DFT results

Compound; Symmetry; Method; Degree of spin polarisation of a current flowing in the best direction [%]; Maximum altermagnetic spin splitting [eV]; Mean altermagnetic band splitting [eV]; E(lowest non-altermagnetic order) − E(lowest altermagnetic order) [meV per magnetic atom]
CoVO5P; C2/c; r2SCAN+U; 0.0; 0.00; 0.000; -15.9